[HSE06] rhombohedral lanthanum aluminum oxide in R3̄c, substitutional Cu impurity at the Al site (CuAl), μ_tot(q = +2) = 0 μB, μ_tot(q = +1) = 1 μB (remark: the spin is unsure; a lower electronic state was found; such values missed their lab check): reorganisation energy λ for q = +2, starting at the q = +1 equilibrium geometry = 0.71 eV, Huang–Rhys S of the final charge state +2 after a vertical transition at the geometry of charge state +1 = 16, effective harmonic phonon energy of the q = +2 potential energy curve in the +2/+1 configuration coordinate diagram = 33 meV, reorganisation energy λ for q = +1, starting at the q = +2 equilibrium geometry = 0.85 eV, Huang–Rhys S of the final charge state +1 after a vertical transition at the geometry of charge state +2 = 19, effective harmonic phonon energy of the q = +1 potential energy curve in the +2/+1 configuration coordinate diagram = 36 meV
[r²SCAN] diamond cubic silicon in Fd3̄m, complex of an interstitial Na atom and substitutional Zn (Naᵢ–Zn_{Si}), μ_tot(q = 0) = 1 μB, μ_tot(q = -1) = 0 μB (remark: less sure for a partly filled level; depends on the cell's size; such values missed their lab check): reorganisation energy λ for q = 0, starting at the q = -1 equilibrium geometry = 0.03 eV, Huang–Rhys S of the final charge state 0 after a vertical transition at the geometry of charge state -1 = 1.1, effective harmonic phonon energy of the q = 0 potential energy curve in the 0/-1 configuration coordinate diagram = 25 meV, reorganisation energy λ for q = -1, starting at the q = 0 equilibrium geometry = 0.04 eV, Huang–Rhys S of the final charge state -1 after a vertical transition at the geometry of charge state 0 = 1.3, effective harmonic phonon energy of the q = -1 potential energy curve in the 0/-1 configuration coordinate diagram = 29 meV
[r²SCAN] diamond-cubic germanium in Fd3̄m, complex of substitutional N and substitutional Al (NGe–AlGe), μ_tot(q = 0) = 0 μB, μ_tot(q = -1) = 1 μB (remark: one charge is never the lowest (negative U); from an extrapolated curve; such values missed their lab check): reorganisation energy λ for q = -1, starting at the q = 0 equilibrium geometry = 0.20 eV, Huang–Rhys S of the final charge state -1 after a vertical transition at the geometry of charge state 0 = 18
[HSE06] monoclinic zirconium oxide in P2₁/c, substitutional Zn impurity at the Zr site (ZnZr), μ_tot(q = 0) = 0 μB, μ_tot(q = -1) = 1 μB (remark: one charge is never the lowest (negative U); from an extrapolated curve; such values missed their lab check): reorganisation energy λ for q = 0, starting at the q = -1 equilibrium geometry = 3.30 eV, reorganisation energy λ for q = -1, starting at the q = 0 equilibrium geometry = 4.09 eV